Calculated properties

Hg4SSeTe2 in I-42m, neutral Hg vacancy defect (Vac(Hg)), supercell of 32 atoms by r2SCAN+D3(BJ) -> calculated energy of the lowest unoccupied state relative to the highest occupied state 0.000 eV